YAlO3 [Imma], neutral Y vacancy, 40-atom cell, from the pure elements
functional: SevenNet-0 (machine-learned potential)
energy of formation: 11.56 eV

YNbMo4 [No. 216], neutral yttrium antisite on the niobium site, 24-atom supercell, elemental reference states
functional: PBE
remark: doubtful: it includes the strain energy of another functional's geometry
energy of formation: 0.59 eV

PbCdTe2 [No. 1], neutral cadmium antisite on the tellurium site (site 1 of 6), 24-atom supercell, elemental reference states
functional: SevenNet-0 (machine-learned potential)
energy of formation: 0.99 eV

In2Ga2Se3Te [No. 156], neutral selenium antisite on the tellurium site, 32-atom supercell, elemental reference states
functional: PBE+D3(BJ)
energy of formation: -0.68 eV

chalcopyrite-type ZnGeP2, neutral zinc vacancy, 32-atom supercell, elemental reference states
functional: PBE
energy of formation: 2.95 eV

InP [No. 119], neutral lithium at an interstitial site, biaxially strained by +2% in the (001) plane, supercell of 32 atoms, indium-rich
functional: PET-OMAD-S (machine-learned potential)
energy of formation: -0.88 eV

Hf2CN [No. 123], neutral hafnium vacancy (next to 4 C and 2 N), 32-atom supercell, elemental reference states
functional: PET-OMat-S (machine-learned potential)
energy of formation: 5.38 eV

AlGa3O6 [No. 8], neutral oxygen vacancy (site 6 of 6), 30-atom supercell, elemental reference states
functional: PW91
remark: doubtful: it includes the strain energy of another functional's geometry
energy of formation: 4.68 eV

ZrTiSi4 [F222], neutral Zr vacancy, 36-atom cell, from the pure elements
functional: r2SCAN
remark: doubtful: it includes the strain energy of another functional's geometry
energy of formation: 4.16 eV

Co4GeSi3 [No. 146], neutral cobalt vacancy (next to 6 Co, 1 Ge and 6 Si), 32-atom supercell, elemental reference states
functional: PBE
energy of formation: 1.38 eV

Ga2Al5 [R-3m], neutral Ga vacancy, 28-atom cell, Ga-rich
functional: PBE
energy of formation: 0.35 eV

In6AsSb5 [No. 156], neutral antimony antisite on the indium site (site 6 of 6), 36-atom supercell, elemental reference states
functional: PBEsol
energy of formation: 1.39 eV

HfTiSi4 [No. 22], neutral silicon antisite on the titanium site, 36-atom supercell, elemental reference states
functional: PBEsol
energy of formation: 4.05 eV

Pb2ScNbO6 [Amm2], neutral Pb vacancy, 30-atom cell, from the pure elements
functional: SevenNet-l3i5+D3(BJ) (machine-learned potential)
energy of formation: 4.08 eV

GeSb2Te4 [No. 160], neutral tellurium vacancy (next to 3 Sb), 28-atom supercell, elemental reference states
functional: LDA
energy of formation: 1.58 eV

C15b MgCu4Sn, neutral copper vacancy, 24-atom supercell, elemental reference states
functional: AM05
remark: doubtful: it includes the strain energy of another functional's geometry
energy of formation: 1.52 eV